Simulation summary

With PBEsol+DMFT, we obtain for a neutral aluminum-site vacancy in Zr3CoAl3Sn2 [P31m] (supercell size: 27 atoms) a largest long-lived d-shell local moment in the paramagnetic state of 0.340 μ_B and a max. d-shell μ_inst of 1.431 μ_B. Calculations on a neutral Cd vacancy (site 1 of 2) in Cd2SnGeAs4 [I-4] (32-atom cell) with r²SCAN yield an average displacement of first-nearest-neighbor atoms away from the defect site of -0.296 Å and a greatest distance moved by any host atom of 0.313 Å. Calculations on the Sc3Cu(010) surface [Pnma] (slab thickness = 13.0 Å) with r2SCAN+D3(BJ)-ATM yield a surface energy γ of 1.72 J m⁻². With PBEsol, we obtain for oxygen incorporated on the sulfur sublattice (site 4 of 4) in Y2MnS4 [Cmc2_1] (substituted fraction x = 1/16) (remark: not the ground state) a substitutional energy of -2.04 eV. With HSE06, we obtain for the BaAg2GaSn(100) surface [P4/nmm] (slab thickness = 4.7 Å) (remark: doubtful: it includes the strain energy of another functional's geometry) a surface energy γ of 0.61 J m⁻². Calculations on Cs2Cd2SnTe4 [C2/m] with SevenNet-l3i5 (machine-learned potential) yield a compression modulus of 14 GPa. With SG4, we obtain for the SrAg2AlSe4(001) surface [I222] (slab thickness = 7.8 Å) (remark: doubtful: it includes the strain energy of another functional's geometry) a surface energy γ of 0.36 J m⁻². With LDA, we obtain for GaAlNAs [P222_1] (remark: doubtful: it includes the strain energy of another functional's geometry) a heat of formation of -0.50 eV per atom. Calculations on the FeNi2(001) surface [Cmcm] (slab thickness = 8.7 Å) with PBEsol yield a near-Fermi-level density of states (DOS, window half-width ≈ 0.2 eV) of 0.937 states/eV per atom, a spin polarization near the Fermi level of -61.21 % and a largest on-site spin moment of 3.020 μ_B. Calculations on nitrogen incorporated on the sulfur sublattice (site 4 of 5) in Sn3PtS7Se [Cm] (substituted fraction x = 1/14) with vdW-DF-cx yield a total magnetic moment per cell of 1 μ_B and a largest on-site spin moment of 0.718 μ_B. Calculations on a neutral selenium-site vacancy (site 6 of 7) in GeGa4Se7 [Pc] (vs. pure elements, 48 atoms/cell) with SG4 (remark: doubtful: it includes the strain energy of another functional's geometry) yield a defect formation energy of 1.86 eV. With HSE06, we obtain for the Ag2Zn2Sn(100) surface [P4/mbm] (slab thickness = 3.9 Å) (remark: doubtful: it includes the strain energy of another functional's geometry) a surface energy γ of 0.66 J m⁻². Calculations on In6Al2As7Sb [P3m1] with HSE06 yield a calculated highest occupied to lowest unoccupied eigenvalue gap of 0.016 eV. Calculations on AgAl3As2Se2 [P-4m2] with PET-MAD-S 1.6 (machine-learned potential) yield a heat of formation of -0.66 eV per atom. Calculations on the Pt2PdCu3(110) surface [P4/mmm] (slab thickness = 7.7 Å) with r²SCAN (remark: doubtful) yield a near-Fermi-level density of states (DOS, window half-width ≈ 0.2 eV) of 0.922 states/eV per atom. With HSE06, we obtain for the (001) surface of Ti2VCN2 [I4/mmm] (12.7 Å film) a calculated VBM–CBM gap of 0.00 eV. Calculations on carbon incorporated on the germanium sublattice (site 1 of 3) in Ge3Si [Pmma] (substituted fraction x = 1/24) with optPBE-vdW (remark: doubtful: it includes the strain energy of another functional's geometry) yield a substitutional energy of 2.15 eV. With HSE06, we obtain for a neutral nitrogen antisite on the carbon site (site 1 of 2) in Ti2CN [P-1] (vs. pure elements, 24 atoms/cell) (remark: doubtful: it includes the strain energy of another functional's geometry) a defect formation energy of -1.49 eV. With vdW-DF3-opt2, we obtain for the (001) surface of Y2Te3 [Fddd] (6.4 Å film) an electron affinity χ of 3.91 eV. With HSE06, we obtain for cesium incorporated on the potassium sublattice in FrK2As [Fm-3m] (substituted fraction x = 1/16) a substitutional energy of 0.19 eV. Calculations on a sheet of Hf3Se2 [I4/mmm] (2 layers) with HSE06+D3(BJ) yield a near-Fermi-level density of states (DOS, window half-width ≈ 0.2 eV) of 0.239 states/eV per atom. With PBEsol, we obtain for MoMnGaC [P6_3mc] a near-Fermi-level density of states (DOS, window half-width ≈ 0.4 eV) of 0.527 states/eV per atom, a spin polarization near the Fermi level of -27.22 % and a largest on-site spin moment of 1.722 μ_B. With r²SCAN, we obtain for BeCu2GeSe4 [Amm2] a lattice parameter a of 3.833 Å, a unit-cell parameter b of 7.623 Å, a c of 11.16 Å, a mass per unit volume of 5.343 g/cm3, a mean nearest-neighbour distance of 2.332 Å and an average bond length from Ge to its 4 closest atoms of 2.438 Å. Calculations on the K4OBr2(100) surface [I4/mmm] (slab thickness = 7.7 Å) with HSE06 yield a calculated VBM–CBM gap of 1.91 eV.